Calculated properties

uncovered Cu(111) compared with a SiOCH surrogate, methylated amorphous SiO₂ carrying 2.8 Si-bound CH₃ and 1.4 OH per nm², initial uptake of HfCl4 after the inhibitor butylphosphonic acid (100 Pa; a layer with a one-molecule gap in each cell wherever it stays, which leaves SiOCH with none), precursor at 10 Pa / transition-state theory on rev-vdW-DF2//r²SCAN+rVV10 (no better than guessing on published processes) (remark: this method missed its lab check on sticking probabilities; first steps on ideal surfaces, not a film's selectivity; one patch of a glass that a learned potential made; the slab may have a lower form; this approach missed its lab check on selectivity; uptake on Cu(111) is rough) / log10 of the ratio of the uptake rate on Cu(111) to that on SiOCH at 150 °C: -12.5 / log10 of the ratio of the uptake rate on Cu(111) to that on SiOCH at 250 °C: -10.1 / log10 of the ratio of the uptake rate on Cu(111) to that on SiOCH at 350 °C: -8.5